Simulation summary

## slab of Si(110) whose top-layer atoms are each capped with one H, etch step (*Si)SiH3 + *Si-H → *Si-*Si + SiH4(g) (SiH4 leaving, with a neighbour's H; once the site has reacted with 2 H2), supercell cross-section 1.25 nm²
r2SCAN+rVV10 results
remark: its k-points omit Γ, so the gap may be too wide; may include the relief of strain in an etched pit
theoretical gap between the highest occupied and lowest unoccupied levels of the thin slab, surface states included, after the step and loss of any gaseous product: 1.86 eV

## wurtzite AlN co-doped with Mg (16.7% of cation sites) and Hf (16.7% of cation sites), film orientation (0001), biaxial strain +2%, one Al32Mg8Hf8N48 SQS, switching path: uniform, via layered hexagonal
r2SCAN+rVV10 results
mean anion displacement relative to the cations: 0.974 Å
effective anion charge averaged over the switching path: -3.06 e

## MgAl2O4 spinel [Fd-3m], Ta on Al's site
DFT-r2SCAN results
remark: the spin is unsure
Ta local moment for q = -1 (PAW sphere): 1.80 μB

## bare Cu2O(111), C atom (in C11H19O2; bonded to O and 2 C; one of 2 alike) of reacted 2,2,6,6-tetramethyl-3,5-heptanedione (enol) (split into C11H19O2 (on Cu) and H (on O)), coverage 0.81 per nm²
r2SCAN on r2SCAN+rVV10 geometries results
remark: another termination may be more stable; the surface is metastable, as it has a lower form; includes a rearrangement of the slab; other products may be lower; less sure, as electrons probably drifted into a level that the hole pulls down
final-state partial charge on C from Bader analysis, including the charge of the core hole: -0.36 e
Bader electrons gained by the adsorbate upon core-hole creation (overestimates the charge transfer): 0.34

## extra Ni atom in organosilicate glass (SiCOH), CH2 bridge fraction 25%, charge state +2, EF at midgap, averaged over the lowest-energy site of each cell
DD-PBE0 on r2SCAN geometries results
remark: not checked against measurements; the glass is a bond-switching model
formation energy with μ_Ni set to the energy of an isolated Ni atom: 0.28 eV

## amorphous InGaZnO4 surface at a coverage of 6.9 OH per nm², surface O atom (bonded to In and Zn, and to B of the adsorbate; 0.5 Å below the adsorbate-free surface's top heavy atom) beside the adsorbed product of the step O-H* + O-BCl2* → (O)2BCl* + HCl (earlier: BCl3 binds at O-H and loses Cl as HCl), surface coverage 0.86 nm⁻²
r2SCAN ΔSCF on r2SCAN+rVV10 geometries results
remark: its lab check passed, but had no case like this; one small patch, and a learned potential made the glass; the surface is metastable, as it has a lower form; the product may have lower forms
BE(O 1s) relative to E_vac of the surface prior to adsorption (single-line experimental calibration): 535.61 eV
O 1s core-level shift with respect to the substrate line: 1.06 eV
initial-state contribution to the O 1s core-level shift relative to the substrate peak: 0.19 eV
ΔBE_final(O 1s) vs. substrate peak: 0.87 eV

## wurtzite ZnO [P63mc], F on O's site next to Na on Zn's site, charge 0, Cs symmetry
RPBE at r2SCAN's lattice results
⟨d(Na–O)⟩ over 3 O neighbors of the defect Na: 2.154 Å
⟨d(F–Zn)⟩ over 3 Zn neighbors of the defect F: 2.114 Å

## α-cristobalite SiO2(101) surface with a single-silanol density of 4.9 nm⁻², reaction O-MoCl4* + H2S → O-MoCl3(SH)* + HCl (co-reactant's ligand exchange; following O-H* + MoCl5 → O-MoCl4* + HCl; the grafted Mo is bonded to one O of the surface), periodic surface cell, 1.63 nm²
RPBE//r2SCAN+rVV10 results
remark: r2SCAN+rVV10 missed its lab check on barriers
activation barrier, largest rise from a minimum to a saddle: 0.69 eV
apparent activation energy (TS relative to the separated reactants): 0.71 eV
backward barrier, largest climb from a minimum to a saddle: 0.66 eV